## Mg8In6AlCd [I4/mmm]
vdW-DF-cx results
remark: doubtful: it includes the strain energy of another functional's geometry
mixing energy relative to Mg4In3Cd and Mg4In3Al in the P4/mmm structure: 0.626 meV atom⁻¹